A Zn atom (bonded to 4 O at 1.96 to 2.04 Å) (the lower in coupling of 2 such) in amorphous In-Zn oxide (In:Zn = 1:5) (defect-free, quenched sample 3) was studied in HSE06 on r²SCAN geometries (remark: such values missed their lab check; a learned potential made the glass), where its ⁶⁷Zn quadrupole coupling constant (C_Q) equals -17.9 MHz. A Zn atom (bonded to 4 O; 2.29 Å from the defect) at interstitial H (charge +1; as a hydroxyl; nearest metals Zn at 2.3 Å, Zn at 2.4 Å, Ga at 2.5 Å, Zn at 2.8 Å and Zn at 3.0 Å) in amorphous GaZnO_x (Ga/Zn = 1/2) was studied in LAK on r²SCAN geometries (remark: such values missed their lab check; a learned potential made the glass), where its ⁶⁷Zn quadrupole coupling constant (C_Q) equals -18.3 MHz. Within DFT (r2SCAN), a Zn atom (bonded to 4 O; 3.25 Å from the defect) at an O vacancy (charge +2; the missing O was bonded to 3 In and 1 Zn; nearest metals In at 2.2 Å, Zn at 2.4 Å, In at 2.4 Å, In at 2.5 Å and Zn at 2.8 Å) in amorphous oxide with a metal composition of In:Ga:Zn = 2:1:3 (remark: such values missed their lab check; a learned potential made the glass; the sign means little, as η is near 1) is found to have a ⁶⁷Zn quadrupole coupling constant (C_Q) of 26.8 MHz and an EFG asymmetry parameter η of 0.99. Within HSE06 on r²SCAN geometries, a Zn atom (bonded to 4 O; 3.69 Å from the defect) at interstitial H (charge -1; as H on metal; nearest metals Zn at 1.6 Å, Zn at 1.7 Å, Zn at 2.4 Å, Zn at 2.4 Å and Zn at 3.0 Å) in amorphous GaZnO_x (Ga/Zn = 1/5) (remark: such values missed their lab check; a learned potential made the glass; usually not the lowest form at this charge; the sign means little, as η is near 1) is found to have a ⁶⁷Zn quadrupole coupling constant (C_Q) of -18.0 MHz. Within LAK on r²SCAN geometries, a Zn atom (bonded to 4 O; 2.93 Å from the defect) at an O vacancy holding one H (charge -1; as H on metal; the missing O was bonded to 3 In and 1 Zn; nearest metals In at 1.6 Å, In at 2.0 Å, Zn at 2.3 Å, In at 2.7 Å and In at 3.6 Å) in amorphous InZnO_x (In/Zn = 1/3) (remark: such values missed their lab check; a learned potential made the glass; it may ionize in a larger cell; metals trap two of the electrons, and in HSE06 such forms are almost never as stable as charge +1) is found to have a ⁶⁷Zn quadrupole coupling constant (C_Q) of -23.1 MHz. Within LAK on r²SCAN geometries, a Zn atom (bonded to 4 O; 2.29 Å from the defect) at an O vacancy (charge +2; the missing O was bonded to 2 In and 2 Zn; nearest metals Zn at 2.3 Å, In at 2.4 Å, In at 2.4 Å, Zn at 2.7 Å and In at 3.8 Å) in amorphous InZnO_x (In/Zn = 5/1) (remark: such values missed their lab check; a learned potential made the glass) is found to have a ⁶⁷Zn quadrupole coupling constant (C_Q) of 39.5 MHz. Within DFT (r2SCAN), a Zn atom (bonded to 4 O at 1.93 to 2.04 Å) (the higher in coupling of 2 such) in amorphous oxide with a metal composition of In:Ga:Zn = 1:2:1 (quenched structure 5, no defects) (remark: such values missed their lab check; a learned potential made the glass) is found to have a ⁶⁷Zn quadrupole coupling constant (C_Q) of 13.5 MHz and an EFG asymmetry parameter η of 0.61. Within HSE06 on r²SCAN geometries, a Zn atom (bonded to 3 O and 1 H; to 3 O without the defect; 1.70 Å from the defect) at interstitial H (charge -1; as H on metal; nearest metals Zn at 1.6 Å, Zn at 1.7 Å, Zn at 2.9 Å, Zn at 3.1 Å and Zn at 3.2 Å) in amorphous oxide with a metal composition of In:Ga:Zn = 1:3:6 (remark: such values missed their lab check; a learned potential made the glass; usually not the lowest form at this charge; includes a lasting rearrangement of the glass) is found to have a ⁶⁷Zn quadrupole coupling constant (C_Q) of -20.6 MHz. Within DFT (r2SCAN), a Zn atom (bonded to 4 O; to 3 O without the defect; 3.04 Å from the defect) at an O vacancy with one H 3.0 Å away (charge -1; as H on metal; the missing O was bonded to 1 In, 1 Ga and 1 Zn; the metals nearest to the vacant site are Zn at 1.6 Å, In at 2.0 Å, Ga at 2.5 Å, Zn at 3.1 Å and Zn at 3.5 Å) in amorphous InGaZnO4 generated with a cooling rate of 270 K/ps (remark: such values missed their lab check; a learned potential made the glass; it may ionize in a larger cell; metals trap two of the electrons, and in HSE06 such forms are almost never as stable as charge +1; includes a lasting rearrangement of the glass) is found to have a ⁶⁷Zn quadrupole coupling constant (C_Q) of 15.3 MHz and an EFG asymmetry parameter η of 0.82. Within DFT (r2SCAN), a Zn atom (bonded to 4 O at 1.90 to 2.06 Å) in amorphous InZnO_x (In/Zn = 1/2) (quenched structure 4, no defects) (remark: such values missed their lab check; a learned potential made the glass) is found to have a ⁶⁷Zn quadrupole coupling constant (C_Q) of -18.3 MHz and an EFG asymmetry parameter η of 0.12. Within LAK on r²SCAN geometries, a Zn atom (bonded to 3 O and 1 H; to 5 O without the defect; 1.67 Å from the defect) at an O vacancy holding one H (charge -1; as H on metal; the missing O was bonded to 1 In, 2 Ga and 1 Zn; nearest metals Ga at 1.7 Å, Zn at 2.1 Å, In at 2.3 Å, Ga at 2.6 Å and Ga at 3.4 Å) in amorphous In-Ga-Zn oxide (In:Ga:Zn = 1:4:1) (remark: such values missed their lab check; a learned potential made the glass; metals trap two of the electrons, and in HSE06 such forms are almost never as stable as charge +1; includes a lasting rearrangement of the glass) is found to have a ⁶⁷Zn quadrupole coupling constant (C_Q) of 26.2 MHz. Within DFT (r2SCAN), a Zn atom (bonded to 5 O; 3.98 Å from the defect) at an O vacancy holding one H (charge +1; as H on metal; the missing O was bonded to 1 Ga and 3 Zn; nearest metals Zn at 1.9 Å, Zn at 1.9 Å, Ga at 2.0 Å, Zn at 2.4 Å and Zn at 3.7 Å) in amorphous Ga-Zn oxide (Ga:Zn = 1:1) (remark: such values missed their lab check; a learned potential made the glass; the sign means little, as η is near 1) is found to have a ⁶⁷Zn quadrupole coupling constant (C_Q) of -23.2 MHz and an EFG asymmetry parameter η of 0.96. Within HSE06 on r²SCAN geometries, a Zn atom (bonded to 4 O at 1.88 to 2.03 Å) in amorphous In-Ga-Zn oxide (In:Ga:Zn = 5:1:6) (defect-free, quenched sample 6) (remark: such values missed their lab check; a learned potential made the glass) is found to have a ⁶⁷Zn quadrupole coupling constant (C_Q) of -23.6 MHz. A Zn atom (bonded to 4 O; 2.43 Å from the defect) at interstitial H (charge -1; as a hydroxyl; nearest metals Zn at 2.4 Å, Ga at 2.4 Å, In at 2.7 Å, Zn at 2.8 Å and Zn at 2.8 Å) in amorphous oxide with a metal composition of In:Ga:Zn = 1:3:2 was studied in DFT (r2SCAN) (remark: such values missed their lab check; a learned potential made the glass; metals trap two of the electrons, and in HSE06 such forms are almost never as stable as charge +1), where its ⁶⁷Zn quadrupole coupling constant (C_Q) equals -28.8 MHz and its EFG asymmetry parameter η equals 0.34. A Zn atom (bonded to 4 O; 3.50 Å from the defect) at an O vacancy holding one H (charge +1; as H on metal; the missing O was bonded to 2 In and 2 Zn; nearest metals Zn at 1.7 Å, In at 2.2 Å, In at 2.5 Å, Zn at 2.7 Å and Ga at 3.2 Å) in amorphous In-Ga-Zn oxide (In:Ga:Zn = 1:1:2) was studied in HSE06 on r²SCAN geometries (remark: such values missed their lab check; a learned potential made the glass), where its ⁶⁷Zn quadrupole coupling constant (C_Q) equals -26.9 MHz. Within DFT (r2SCAN), a Zn atom (bonded to 4 O at 1.88 to 2.08 Å) in amorphous InZnO_x (In/Zn = 2/1) (quenched structure 4, no defects) (remark: such values missed their lab check; a learned potential made the glass) is found to have a ⁶⁷Zn quadrupole coupling constant (C_Q) of 22.3 MHz and an EFG asymmetry parameter η of 0.29. A Zn atom (bonded to 4 O at 1.95 to 2.05 Å) (the highest in coupling of 3 such) in amorphous oxide with a metal composition of In:Ga:Zn = 1:1:4 (quenched structure 5, no defects) was studied in DFT (r2SCAN) (remark: such values missed their lab check; a learned potential made the glass), where its ⁶⁷Zn quadrupole coupling constant (C_Q) equals 17.9 MHz and its EFG asymmetry parameter η equals 0.55. A Zn atom (bonded to 4 O; 3.02 Å from the defect) at interstitial H (charge -1; as H on metal; nearest metals Zn at 1.6 Å, In at 1.9 Å, In at 2.3 Å, Zn at 3.0 Å and Zn at 3.5 Å) in amorphous oxide with a metal composition of In:Ga:Zn = 3:1:1 was studied in HSE06 on r²SCAN geometries (remark: such values missed their lab check; a learned potential made the glass; usually not the lowest form at this charge), where its ⁶⁷Zn quadrupole coupling constant (C_Q) equals -13.5 MHz. A Zn atom (bonded to 4 O at 1.94 to 2.02 Å) in amorphous Ga-Zn oxide (Ga:Zn = 5:1) (defect-free, quenched sample 3) was studied in DFT (r2SCAN) (remark: such values missed their lab check; a learned potential made the glass), where its ⁶⁷Zn quadrupole coupling constant (C_Q) equals 31.8 MHz and its EFG asymmetry parameter η equals 0.30. Within LAK on r²SCAN geometries, a Zn atom (bonded to 5 O; to 4 O without the defect; 2.62 Å from the defect) (the lower in coupling of 2 such) at interstitial H (charge +1; as a hydroxyl; nearest metals Ga at 2.3 Å, Zn at 2.6 Å, Zn at 2.6 Å, Ga at 3.0 Å and Zn at 3.3 Å) in amorphous GaZnO_x (Ga/Zn = 2/1) (remark: such values missed their lab check; a learned potential made the glass) is found to have a ⁶⁷Zn quadrupole coupling constant (C_Q) of 9.6 MHz. A Zn atom (bonded to 4 O; 2.34 Å from the defect) at interstitial H (charge -1; as a hydroxyl; nearest metals Zn at 2.3 Å, Zn at 2.4 Å, In at 2.4 Å, Zn at 2.5 Å and Ga at 3.3 Å) in amorphous oxide with a metal composition of In:Ga:Zn = 2:1:2 was studied in DFT (r2SCAN) (remark: such values missed their lab check; a learned potential made the glass; it may ionize in a larger cell; metals trap two of the electrons, and in HSE06 such forms are almost never as stable as charge +1), where its ⁶⁷Zn quadrupole coupling constant (C_Q) equals -14.6 MHz and its EFG asymmetry parameter η equals 0.81. Within HSE06 on r²SCAN geometries, a Zn atom (bonded to 4 O; 3.32 Å from the defect) at an O vacancy holding one H (charge +1; as H on metal; the missing O was bonded to 3 In and 1 Zn; nearest metals Zn at 1.8 Å, In at 2.2 Å, In at 2.3 Å, In at 2.8 Å and In at 2.9 Å) in amorphous InZnO_x (In/Zn = 1/1) (remark: such values missed their lab check; a learned potential made the glass; the sign means little, as η is near 1) is found to have a ⁶⁷Zn quadrupole coupling constant (C_Q) of -17.9 MHz. A Zn atom (bonded to 4 O; 2.68 Å from the defect) at interstitial H (charge -1; as H on metal; nearest metals In at 1.8 Å, In at 1.9 Å, Zn at 2.7 Å, Zn at 3.0 Å and In at 3.2 Å) in amorphous In-Ga-Zn oxide (In:Ga:Zn = 2:1:1) was studied in LAK on r²SCAN geometries (remark: such values missed their lab check; a learned potential made the glass; usually not the lowest form at this charge), where its ⁶⁷Zn quadrupole coupling constant (C_Q) equals -29.9 MHz.